DFT results

Within HSE06, gadolinium on the lanthanum site (site 1 of 2) in tetragonal CaLa5S8 in I-4 (1/10 substitution) is found to have a spin polarisation near the Fermi level of -0.01 %, a total spin magnetic moment of the cell of 7.102 μ_B and a largest local spin magnetic moment μ_spin of 7.263 μ_B. Within r²SCAN, an orthorhombic MnRh6Al5(010) slab in Cmmm (6.3 Å slab) (remark: doubtful) is found to have a spin polarisation near the Fermi level of 16.96 %. Bi substituting for Cr in Fr2CrSe2 in Ibam (1 in 6) was studied in PBEsol (remark: doubtful: the average over energy may be far from the value at the Fermi level itself, and can even change the other way), where its spin polarisation near the Fermi level equals 91.22 %. Substitutional gadolinium in cubic W in Im-3m (1/32 substitution) was studied in HSE03, where its spin polarisation near the Fermi level equals -1.27 %, its total spin magnetic moment of the cell equals 7.049 μ_B and its largest local spin magnetic moment μ_spin equals 7.091 μ_B. Within r²SCAN, a neutral Pd vacancy (site 3 of 3) in V3Pd5 in Cmmm (32-atom cell) is found to have a spin polarisation near the Fermi level of 31.19 % and a largest local spin magnetic moment μ_spin of 1.764 μ_B. Zr substituting for Hf in HfCoAl2 in P4/mmm (1 in 8) was studied in PBEsol (remark: doubtful), where its spin polarisation near the Fermi level equals -1.08 % and its total spin magnetic moment of the cell equals 2.23 μ_B. Within PBEsol, chlorine on the nitrogen site (site 5 of 8) in triclinic Cr2TiNbN4 in P1 (1/16 substitution) is found to have a spin polarisation near the Fermi level of -4.42 % and a largest local spin magnetic moment μ_spin of 2.103 μ_B. Within PBEsol, a hexagonal Y6MnAs2(10-10) slab in P-62m (6.7 Å slab) (remark: doubtful) is found to have a spin polarisation near the Fermi level of 23.80 %. an orthorhombic YMn2PN(100) slab in Cmcm (3.6 Å slab) was studied in SOGGA, where its spin polarisation near the Fermi level equals -35.86 % and its largest local spin magnetic moment μ_spin equals 3.617 μ_B. Within LDA, a tetragonal MoRh2Co(100) slab in I4/mmm (3.8 Å slab) (remark: doubtful) is found to have a spin polarisation near the Fermi level of -17.25 %. The (001) surface of Hf2CoN2 in I4/mmm (5.8 Å film) was studied in r²SCAN (remark: doubtful), where its spin polarisation near the Fermi level equals 86.73 %. A neutral In-on-Fe antisite in FeIn2O4 in I41/amd (28-atom cell) was studied in r²SCAN, where its spin polarisation near the Fermi level equals -69.92 %, its total spin magnetic moment of the cell equals 11.95 μ_B and its largest local spin magnetic moment μ_spin equals 3.460 μ_B. Within rVV10, a two-dimensional (2D) nanosheet of orthorhombic VTe5 in Cmcm (2-layer slab) (remark: doubtful) is found to have a spin polarisation near the Fermi level of 42.08 %. tetragonal Ce2Pd2In in P4/mbm was studied in LDA (remark: doubtful), where its spin polarisation near the Fermi level equals 4.87 %. Manganese on the scandium site in trigonal ScAl2Si2 in P-3m1 (16.7% Mn doping) was studied in r²SCAN, where its spin polarisation near the Fermi level equals -6.11 %, its total spin magnetic moment of the cell equals 4.263 μ_B and its largest local spin magnetic moment μ_spin equals 4.047 μ_B. Within PBEsol, cubic Co2FeGe in Pm-3m (remark: doubtful) is found to have a spin polarisation near the Fermi level of -54.46 %. A neutral missing calcium atom in tetragonal CaFe2SiP in I4mm (simulation box of 25 atoms) was studied in HSEsol, where its spin polarisation near the Fermi level equals 13.61 % and its largest local spin magnetic moment μ_spin equals 2.792 μ_B. Within HSE06, a cubic ScHfRhCo(110) slab in F-43m (6.7 Å slab) is found to have a spin polarisation near the Fermi level of -0.48 % and a largest local spin magnetic moment μ_spin of 1.740 μ_B. Within HSE06, palladium on the nickel site in orthorhombic RhCo3Ni2Al6 in Fmmm (1/4 substitution) (remark: doubtful) is found to have a spin polarisation near the Fermi level of 13.36 % and a total spin magnetic moment of the cell of 7.686 μ_B. Sn substituting for Nb (site 5 of 5) in TaNb5Co7 in R3m (20% Sn) was studied in TASK, where its spin polarisation near the Fermi level equals -35.97 % and its largest local spin magnetic moment μ_spin equals 1.879 μ_B. Within PBEsol, a Heusler MnPd2Sn(110) slab (6.7 Å slab) (remark: doubtful) is found to have a spin polarisation near the Fermi level of -9.34 %. CoRh2Pd12 in C2/m was studied in HSE06, where its spin polarisation near the Fermi level equals -64.51 % and its largest local spin magnetic moment μ_spin equals 2.474 μ_B. Within r²SCAN-L, Ta2WVS8 in P-6m2 is found to have a spin polarisation near the Fermi level of -15.96 % and a largest local spin magnetic moment μ_spin of 0.969 μ_B. Within r²SCAN, a tetragonal Ti3Co2(110) slab in P4/mmm (4.2 Å slab) (remark: doubtful) is found to have a spin polarisation near the Fermi level of 6.79 %. monoclinic MoPt4Ni3 in C2/m was studied in HSE06 (remark: doubtful), where its spin polarisation near the Fermi level equals -3.77 %. A neutral Zn-on-Ta antisite in TaMn4Zn in F-43m (24-atom cell) was studied in BLYP, where its spin polarisation near the Fermi level equals 14.73 %. a cubic TbHg(110) slab in Pm-3m (5.2 Å slab) was studied in PBEsol, where its spin polarisation near the Fermi level equals -73.13 % and its largest local spin magnetic moment μ_spin equals 5.708 μ_B. Within SOGGA, vanadium on the tantalum site in triclinic TaSnPtS6 in P1 (1/4 substitution) is found to have a spin polarisation near the Fermi level of 8.58 %, a total spin magnetic moment of the cell of 2.664 μ_B and a largest local spin magnetic moment μ_spin of 1.923 μ_B. The (100) surface of TmMn2Ge2 in I4/mmm (3.9 Å film) was studied in PBEsol, where its spin polarisation near the Fermi level equals -75.38 % and its largest local spin magnetic moment μ_spin equals 2.825 μ_B. Within HSE06+D3(BJ), orthorhombic VSe5 in Cmcm is found to have a spin polarisation near the Fermi level of 34.34 % and a largest local spin magnetic moment μ_spin of 1.386 μ_B. Within r²SCAN, zinc on the magnesium site (site 5 of 5) in hexagonal Mg15Co in P-6m2 (1/45 substitution) is found to have a spin polarisation near the Fermi level of -9.22 % and a largest local spin magnetic moment μ_spin of 1.954 μ_B. Fluorine on the oxygen site in rhombohedral CrSnO2 in R-3m (1/14 substitution) was studied in r²SCAN+rVV10, where its spin polarisation near the Fermi level equals 7.21 %, its total spin magnetic moment of the cell equals 20.77 μ_B and its largest local spin magnetic moment μ_spin equals 2.635 μ_B.